First-principles data

| Formula | Space group | Method | Remark | Result |
|---|---|---|---|---|
| monoclinic TiZr2Te4 | C2/m, no. 12 | r2SCAN+rVV10 | - | mean atoms-in-molecules (AIM) basin volume for Zr 15.9 Å3; mean atoms-in-molecules (AIM) basin volume for Ti 12.3 Å3; mean atoms-in-molecules (AIM) basin volume for Te 35.1 Å3 |
| Ba3Ge2Bi2 | Immm | r2SCAN+rVV10 | - | mean atoms-in-molecules (AIM) basin volume for Ba 31.7 Å3; mean atoms-in-molecules (AIM) basin volume for Ge 31.4 Å3; mean atoms-in-molecules (AIM) basin volume for Bi 49.4 Å3 |
| monoclinic Ag2SO4F | C2, no. 5 | r2SCAN+rVV10 | - | main component V_zz of the EFG tensor at Ag 1.40 ×10²¹ V/m²; quadrupole asymmetry parameter for silver 0.58; main component V_zz of the EFG tensor at S -0.80 ×10²¹ V/m²; quadrupole asymmetry parameter for sulfur 0.93; magnitude of the S quadrupole coupling constant 1.35 MHz; highest ν_NQR(S) 0.765 MHz |
| rhombohedral Rb2MoI6O18 | R-3, no. 148 | DFT (r2SCAN) | - | nearest-neighbour I–O distance 1.80 Å; nearest-neighbour Mo–O distance 2.01 Å; nearest-neighbour Rb–O distance 2.93 Å |
| rhombohedral Zn2Cu3 | R-3m, no. 166 | DFT (r2SCAN) | - | width of the photon-energy range with hyperbolic dispersion 0.00 eV; avg. Im ε_inter for λ from 800 to 2500 nm 17 |
| tetragonal Ir3RuLa2Si4 | P-4m2, no. 115 | DFT (r2SCAN) | metallic, and in good metals electrons carry most of the heat | ratio of bulk to shear moduli (K/G) 2.79; longitudinal wave speed c_L 5.00 km s⁻¹; sound velocity v_T (shear mode) 2.46 km s⁻¹; average sound velocity 2.77 km s⁻¹; θ_Debye 317 K; minimum lattice thermal conductivity 0.82 W/(m K) |
| Hf2TiNiPd3As4 | Pm | DFT (r2SCAN) | - | mean atomic volume 16.9 Å³/atom |
| Ca3TeSe2 | Immm | r2SCAN+rVV10 | - | m_e*[010] 0.35 m_0; a-axis electron effective mass 0.41 m_0; electron m* (∥ c) 0.43 m_0 |
| trigonal Ir2MgBa3O9 | P-3m1, no. 164 | DFT (r2SCAN) | - | main component V_zz of the EFG tensor at Mg -0.05 ×10²¹ V/m²; quadrupole asymmetry parameter for magnesium 0.00; magnitude of the Mg quadrupole coupling constant 0.223 MHz; highest ν_NQR(Mg) 0.067 MHz |
| YbPdGa2 | Cmcm | DFT (r2SCAN) | - | abs. cross section per particle volume (small sphere in water, 400–700 nm) 20 μm²/μm³; abs. cross section per particle volume (small sphere in water, 700–1350 nm) 5.7 μm²/μm³ |
| hexagonal Sn2In3NiY3 | P-62m, no. 189 | DFT (r2SCAN) | - | nearest-neighbour Ni–In distance 2.78 Å; nearest-neighbour Y–Ni distance 2.91 Å; nearest-neighbour In–Sn distance 2.99 Å |
| Cr5Te6 | P-31c | DFT (r2SCAN) | - | ΔE_f -0.44 eV atom⁻¹ |
| MgZnSe2 | R3m | r2SCAN+rVV10 | - | incompressibility 58 GPa |
| tetragonal PuLiOSe | P4/nmm, no. 129 | DFT (r2SCAN) | - | 6d orbital population per Pu atom (occupied states) 1.3; mean energy of the filled plutonium 6d states measured from the valence band edge -4.86 eV; 5f orbital population per Pu atom (occupied states) 5.2; mean energy of the filled plutonium 5f states measured from the valence band edge -1.11 eV; 2p orbital population per O atom (occupied states) 4.7; mean energy of the filled oxygen 2p states measured from the valence band edge -5.00 eV |
| rhombohedral AlHf2C | R-3m, no. 166 | DFT (r2SCAN) | - | ε_2^inter(0.5 eV) 22; ε_2^inter(0.75 eV) 26; ε_2^inter(1 eV) 24; ε_2^inter(1.25 eV) 19; ε_2^inter(1.5 eV) 16; ε_2^inter(2 eV) 19 |
| monoclinic MoBa2F8 | C2/m, no. 12 | r2SCAN+U | - | mean atoms-in-molecules (AIM) basin volume for Ba 24.5 Å3; mean atoms-in-molecules (AIM) basin volume for Mo 10.7 Å3; mean atoms-in-molecules (AIM) basin volume for F 16.7 Å3 |
| monoclinic Ga8Ag2Mg | C2/m, no. 12 | DFT (r2SCAN) | - | mean atoms-in-molecules (AIM) basin volume for Mg 5.9 Å3; mean atoms-in-molecules (AIM) basin volume for Ag 23.5 Å3; mean atoms-in-molecules (AIM) basin volume for Ga 20.3 Å3 |
| monoclinic MnCu2Na2Te4 | C2/m, no. 12 | DFT (r2SCAN) | - | Cu 3d partial density of states at the Fermi level per eV per Cu atom 0.30; Mn 3d partial density of states at the Fermi level per eV per Mn atom 0.25; Te 5s partial density of states at the Fermi level per eV per Te atom 0.008; Te 5p partial density of states at the Fermi level per eV per Te atom 0.73 |
| trigonal Ti2S3 (dititanium trisulfide) | P-31c, no. 163 | DFT (r2SCAN) | - | elastic constant C11 165 GPa; elastic constant C12 37.7 GPa; elastic constant C13 52.8 GPa; elastic constant C33 150 GPa; elastic constant C44 70.3 GPa; elastic constant C15 3.8 GPa |
| orthorhombic ordered BiTe0.5S2.5 | Cmcm, no. 63 | hybrid DFT (HSE06) | - | computed electronic band gap 0.67 eV |
| Cs6InS4 | P63mc | r2SCAN+rVV10 | - | mean atoms-in-molecules (AIM) basin volume for Cs 40.9 Å3; mean atoms-in-molecules (AIM) basin volume for In 18.5 Å3; mean atoms-in-molecules (AIM) basin volume for S 37.5 Å3 |
| CrB-type GaLu | - | DFT (r2SCAN) | - | net magnetization 0.10 Bohr magnetons per atom |
| CaY2Pd3Al3 | Amm2 | DFT (r2SCAN) | - | elastic shear modulus 28.8 GPa; Young's modulus 78.0 GPa; Poisson's ratio ν 0.35; mass per unit volume 5.71 g/cc; bulk modulus B 87.9 GPa; universal anisotropy 1.7 |
| monoclinic NaLaSe2O6 | P21/c, no. 14 | DFT (r2SCAN) | - | nearest-neighbour Se–O distance 1.69 Å; nearest-neighbour Na–O distance 2.30 Å; nearest-neighbour La–O distance 2.47 Å |